Computed values

| Formula | Symmetry | Functional | Result |
|---|---|---|---|
| La2Cu | I4/mcm | HSEsol | elastic constant C33 38.14 GPa; elastic constant C44 4.05 GPa; polycrystalline Poisson's ratio ν (Hill average) 0.425; longitudinal acoustic velocity (polycrystalline average) 2.649 km/s; shear sound speed (polycrystalline) 0.955 km/s; Debye temperature from elastic constants 106.4 K |
| MgYZn4 | P6/mmm | DFT (PBEsol) | elastic constant C33 76.53 GPa; elastic constant C44 38.56 GPa; direction-averaged Drude plasma frequency 5.698 eV; intraband plasma energy for polarisation parallel to the basal plane 5.312 eV; free-carrier plasma energy in the c direction 6.399 eV; ρ_0λ averaged over transport directions 11.34 10⁻¹⁶ Ω m² |
| Ge5SSe2Te2 | R3m | DFT (PBEsol) | elastic constant C33 55.36 GPa; elastic constant C44 32.48 GPa; polycrystalline Poisson's ratio ν (Hill average) 0.253; longitudinal acoustic velocity (polycrystalline average) 3.800 km/s; shear sound speed (polycrystalline) 2.186 km/s; Debye temperature from elastic constants 254.2 K |
| Y3PtZn2 | P-3m1 | DFT (PBEsol) | elastic constant C33 143.8 GPa; elastic constant C44 34.27 GPa; direction-averaged Drude plasma frequency 3.623 eV; intraband plasma energy for polarisation parallel to the basal plane 3.841 eV; free-carrier plasma energy in the c direction 3.143 eV; ρ_0λ averaged over transport directions 17.44 10⁻¹⁶ Ω m² |
| ZnAl2HfN4 | I-42m | DFT (PBEsol) | elastic constant C33 263.2 GPa; elastic constant C44 95.63 GPa; polycrystalline Poisson's ratio ν (Hill average) 0.320; longitudinal acoustic velocity (polycrystalline average) 6.645 km/s; shear sound speed (polycrystalline) 3.418 km/s; Debye temperature from elastic constants 500.6 K |
| Y5Zn | P4/mmm | DFT (PBEsol) | elastic constant C33 68.12 GPa; elastic constant C44 36.90 GPa; direction-averaged Drude plasma frequency 3.002 eV; intraband plasma energy for polarisation parallel to the basal plane 3.394 eV; free-carrier plasma energy in the c direction 1.999 eV; ρ_0λ averaged over transport directions 17.20 10⁻¹⁶ Ω m² |
| HfZrN2 | I41/amd | DFT (PBEsol) | elastic constant C33 605.1 GPa; elastic constant C44 124.0 GPa; polycrystalline Poisson's ratio ν (Hill average) 0.250; longitudinal acoustic velocity (polycrystalline average) 6.847 km/s; shear sound speed (polycrystalline) 3.955 km/s; Debye temperature from elastic constants 577.4 K |
| YNiSi | P63/mmc | DFT (PBEsol) | elastic constant C33 106.8 GPa; elastic constant C44 56.08 GPa; polycrystalline Poisson's ratio ν (Hill average) 0.335; longitudinal acoustic velocity (polycrystalline average) 5.505 km/s; shear sound speed (polycrystalline) 2.743 km/s; Debye temperature from elastic constants 352.0 K |
| Li2GeMoN4 | I-4 | DFT (PBEsol) | elastic constant C33 155.5 GPa; elastic constant C44 70.02 GPa; polycrystalline Poisson's ratio ν (Hill average) 0.251; longitudinal acoustic velocity (polycrystalline average) 6.100 km/s; shear sound speed (polycrystalline) 3.519 km/s; Debye temperature from elastic constants 511.4 K |
| KHCl2 | I4/mcm | DFT (PBEsol) | elastic constant C33 21.36 GPa; elastic constant C44 6.28 GPa; polycrystalline Poisson's ratio ν (Hill average) 0.267; longitudinal acoustic velocity (polycrystalline average) 3.655 km/s; shear sound speed (polycrystalline) 2.059 km/s; Debye temperature from elastic constants 239.5 K |
| Cd2Be4S5Se | R3m | PBE0 | elastic constant C33 187.3 GPa; elastic constant C44 31.95 GPa; polycrystalline Poisson's ratio ν (Hill average) 0.284; longitudinal acoustic velocity (polycrystalline average) 5.762 km/s; shear sound speed (polycrystalline) 3.164 km/s; Debye temperature from elastic constants 399.8 K |
| AgLaZnIn2 | I4mm | DFT (PBEsol) | elastic constant C33 106.4 GPa; elastic constant C44 41.69 GPa; direction-averaged Drude plasma frequency 4.903 eV; intraband plasma energy for polarisation parallel to the basal plane 5.184 eV; free-carrier plasma energy in the c direction 4.288 eV; ρ_0λ averaged over transport directions 13.52 10⁻¹⁶ Ω m² |
| Ta3Si4 | I4/mmm | DFT (PBEsol) | elastic constant C33 397.1 GPa; elastic constant C44 153.6 GPa; polycrystalline Poisson's ratio ν (Hill average) 0.222; longitudinal acoustic velocity (polycrystalline average) 5.981 km/s; shear sound speed (polycrystalline) 3.577 km/s; Debye temperature from elastic constants 478.0 K |
| In3Al5P6Sb2 | R3m | DFT (PBEsol) | elastic constant C33 132.3 GPa; elastic constant C44 26.99 GPa; polycrystalline Poisson's ratio ν (Hill average) 0.300; Vickers hardness predicted by an empirical model 4.654 GPa; longitudinal acoustic velocity (polycrystalline average) 5.262 km/s; shear sound speed (polycrystalline) 2.812 km/s |
| Nb4Cu3 | P6/mmm | DFT (PBEsol) | elastic constant C33 375.9 GPa; elastic constant C44 71.19 GPa; polycrystalline Poisson's ratio ν (Hill average) 0.324; longitudinal acoustic velocity (polycrystalline average) 5.661 km/s; shear sound speed (polycrystalline) 2.888 km/s; Debye temperature from elastic constants 391.8 K |
| Pb3HgS4 | P4/mmm | vdW-DF | elastic constant C33 108.4 GPa; elastic constant C44 17.14 GPa; polycrystalline Poisson's ratio ν (Hill average) 0.273; longitudinal acoustic velocity (polycrystalline average) 3.362 km/s; shear sound speed (polycrystalline) 1.880 km/s; Debye temperature from elastic constants 205.8 K |